{"formula": "monoclinic hafnium dioxide", "sg": "P21/c, No. 14", "case": "Sc–Sn complex (Sc_Hf–Sn_Hf), charge 0, spin 1/2, about C1 symmetry, nucleus: O with 3 Hf at 2.04 to 2.19 Å, 2.69 Å from the atom with the most spin", "xc": "r²SCAN on HSE06 geometries", "remark": "the sign means little, as η is near 1", "quadrupole coupling eQVzz/h of ¹⁷O [MHz]": -1.59}
{"formula": "monoclinic ZrO2", "sg": "P21/c", "case": "N on O's site next to Ta on Zr's site, charge -1, spin 1/2, on the O site with 4 Zr at a mean 2.21 Å, about C1 symmetry, nucleus: O with 2 Zr at 2.07 to 2.14 Å and 1 Ta at 2.10 Å, 2.1 Å from the atom with the most spin", "xc": "r²SCAN on HSE06 geometries", "quadrupole coupling eQVzz/h of ¹⁷O [MHz]": -1.29, "net spin on the atom (in its Voronoi cell) [electrons]": 0.015}
{"formula": "theta-aluminium oxide", "case": "N–vacancy complex (N_O–V_Al), charge -1, spin 1/2, on the Al site with 4 O at a mean 1.77 Å and the O site with 3 Al at a mean 1.79 Å, about C1 symmetry, nucleus: O with 3 Al at 1.76 to 1.89 Å, 3.12 Å from the atom with the most spin", "xc": "r²SCAN on HSE06 geometries", "remark": "this charge is never the stable one", "quadrupole coupling eQVzz/h of ¹⁷O [MHz]": 2.55, "net spin on the atom (in its Voronoi cell) [electrons]": 0.016}